Computed values

r²SCAN predicts that neutral Na on the Rb site in CsRbNa2Se2 (P4mm) (vs. pure elements, 24 atoms/cell) has a ΔEf of 0.7 eV.